Computed values

1. a-Ga-Zn-O (Ga:Zn = 2:1) containing an H_i defect, independent structural model 2 with 168 atoms: r2SCAN + transition-state theory (remark: a learned potential made the glass; not checked against measurements) proton-to-deuteron diffusion coefficient ratio at 100 °C 1.6, proton-to-deuteron diffusion coefficient ratio at 200 °C 1.5, proton-to-deuteron diffusion coefficient ratio at 300 °C 1.5, proton-to-deuteron diffusion coefficient ratio at 400 °C 1.5
2. H_i in a-In-Ga-Zn-O (In:Ga:Zn = 4:1:1), independent structural model 6 with 174 atoms: r2SCAN + transition-state theory (remark: a learned potential made the glass; not checked against measurements) proton-to-deuteron diffusion coefficient ratio at 100 °C 1.7, proton-to-deuteron diffusion coefficient ratio at 200 °C 1.6, proton-to-deuteron diffusion coefficient ratio at 300 °C 1.6, proton-to-deuteron diffusion coefficient ratio at 400 °C 1.5
3. H_i in a-In-Ga-Zn-O (In:Ga:Zn = 5:1:6), independent structural model 5 with 162 atoms: r2SCAN + transition-state theory (remark: a learned potential made the glass; not checked against measurements) proton-to-deuteron diffusion coefficient ratio at 100 °C 2.5, proton-to-deuteron diffusion coefficient ratio at 200 °C 2.1, proton-to-deuteron diffusion coefficient ratio at 300 °C 1.9, proton-to-deuteron diffusion coefficient ratio at 400 °C 1.7
4. H_i in a-In-Ga-Zn-O (In:Ga:Zn = 1:1:2), independent structural model 2 with 162 atoms: r2SCAN + transition-state theory (remark: a learned potential made the glass; not checked against measurements) proton-to-deuteron diffusion coefficient ratio at 100 °C 1.5, proton-to-deuteron diffusion coefficient ratio at 200 °C 1.5, proton-to-deuteron diffusion coefficient ratio at 300 °C 1.5, proton-to-deuteron diffusion coefficient ratio at 400 °C 1.4